Calculated properties

[mBEEF] TaTi5C4Si2 [P-3m1, no. 164]: density of states within about 0.4 eV of the Fermi level = 0.306 states/eV per atom